Simulation summary

[r²SCANh] zircon-type LuVO4 in I41/amd: highest phonon at Γ with LO-TO splitting = 992 cm⁻¹
[revPBE] rock-salt PbSe in Fm-3m: highest phonon at Γ with LO-TO splitting = 132 cm⁻¹, LO phonon at Γ = 132 cm⁻¹ [experimental value: zone-centre LO phonon = 133 cm⁻¹ (NaCl type, 300 K)]
[r2SCAN] mcconnellite (CuCrO2) (remark: with HSE06's ε∞): highest phonon at Γ with LO-TO splitting = 769 cm⁻¹
[r²SCAN+D4] thiospinel ZnCr2S4 (remark: with HSE06's ε∞): highest phonon at Γ with LO-TO splitting = 400 cm⁻¹
[PBE+D3] cubic BaF2 in Fm-3m: highest phonon at Γ with LO-TO splitting = 330 cm⁻¹, LO phonon at Γ = 330 cm⁻¹ [experimental value: zone-centre LO phonon = 326 cm⁻¹ (fluorite, 298 K)]
[revPBE] Rb2ZrF6 in #164: highest phonon at Γ with LO-TO splitting = 539 cm⁻¹
[r²SCAN+U] BiMnO3 in #15 (remark: with PBEsol+U's ε∞): highest phonon at Γ with LO-TO splitting = 607 cm⁻¹
[PBEsol, harmonic, on the crystal relaxed again in that] matlockite-type BiOCl: highest phonon at Γ with LO-TO splitting = 522 cm⁻¹